Simulation summary

| compound | system | functional | remark | result |
|---|---|---|---|---|
| interstitial H in a non-crystalline In-Mg-Zn mixed oxide (In:Mg:Zn = 3:1:2 by moles of metal) | electron chemical potential at the CBM, ½H2 as the reservoir | HSE06 (relaxed in HSE06) | a learned potential made the glass; not checked against measurements; some of its traps are shallow in r2SCAN, and may ionise in a larger cell | standard deviation of the formation energy over sites, charge state -1 0.42 eV |
| N-doped amorphous Ga-Zn-O (one N_O, Ga:Zn = 5:1) | Fermi energy set to the CBM, with respect to ½N2 and ½O2 | HISS | a learned potential made the glass; not checked against measurements, and a related check on crystals missed | standard deviation of the formation energy over sites, charge state +1 0.48 eV; standard deviation of the formation energy over sites, charge state -1 0.25 eV |
| H_i in a-In-Nb-O (In:Nb = 5:1) | electron chemical potential at the CBM, ½H2 as the reservoir | DD-PBE0 | a learned potential made the glass; not checked against measurements; single trapped electrons weren't searched, and may be lower in hybrids | standard deviation of the formation energy over sites, charge state +1 0.22 eV; formation energy standard deviation across sites (charge -1, -1 state restricted to the hydride) 0.25 eV |
| an O vacancy in amorphous In-Ga-Sn oxide (In:Ga:Sn = 1:1:1) | Fermi level at the conduction band minimum, against ½O2 | DD-PBE0 | a learned potential made the glass; not checked against measurements | standard deviation of the formation energy over sites, charge state +2 0.72 eV |